[DFT-HSE06] CuAgI2 [P-4m2] (remark: doubtful: it includes the strain energy of another functional's geometry): E_mix (ref. CuI and AgI, both F-43m) = 8.225 meV per atom